compound  space group  theory  remark  result
YRh5InAs2  P4/mmm  r²SCAN  -  average net Bader charge per Y atom 1.85 e; average net Bader charge per Rh atom -0.42 e; average net Bader charge per In atom 0.79 e; average net Bader charge per As atom -0.28 e
Sc8BiSb5  I-4  r²SCAN  -  ΔH_f -0.97 eV atom⁻¹
Ti5Co4In  P4/mmm  r²SCAN  metallic, and in good metals electrons carry most of the heat  B/G ratio 1.94; longitudinal wave velocity 5.87 km s⁻¹; transverse speed of sound 3.24 km s⁻¹; mean sound speed 3.61 km s⁻¹; T_D 441 K; minimum lattice thermal conductivity κ_min 1.2 W m-1 K-1
C13H20O3  P-1  r²SCAN+rVV10  -  average net Bader charge per C atom 0.19 e; average net Bader charge per H atom 0.05 e; average net Bader charge per O atom -1.20 e
Pd9Sn2Sb  P4/mmm  r²SCAN  -  average net Bader charge per Pd atom -0.26 e; average net Bader charge per Sn atom 0.86 e; average net Bader charge per Sb atom 0.65 e
Mo5Sb4  I4/m  r²SCAN  -  450 nm reflectance 51 %; 550 nm reflectance 48 %; 633 nm reflectance 47 %; 650 nm reflectance 47 %
Mg2Rh3As  R-3m  r²SCAN  -  absorption cross section per unit volume of a small sphere in water from 400 to 700 nm 17 μm²/μm³; absorption cross section per unit volume of a small sphere in water from 700 to 1350 nm 4.5 μm²/μm³
Na2MoO2F4  P21/c  r²SCAN  -  closest Mo–O contact distance 1.70 angstrom; closest Mo–F contact distance 1.92 angstrom; closest Na–F contact distance 2.25 angstrom